First-principles data

At the HSE06 level, interstitial H near the interface of amorphous Al2O3 on ZnO(11-20) (1.9 Å into the amorphous Al2O3 from interface 1, bonded to 1 O at charge +1, bonded to 1 Al at charge -1) (remark: one site in one model; one charge is only metastable; this method missed its lab check) shows an E(+1/0) − E$_V$, with E$_V$ of ZnO of 5.45 eV, a trap level (+1/0) below E$_C$ of ZnO of -2.93 eV, a (+1/0) charge transition level above the a-Al$_2$O$_3$ VBM of 5.30 eV, a depth of the (+1/0) defect level below the conduction band edge of amorphous Al$_2$O$_3$ of 0.14 eV, an E(+1/-1) − E$_V$, with E$_V$ of ZnO of 3.58 eV and a trap level (+1/-1) below E$_C$ of ZnO of -1.05 eV.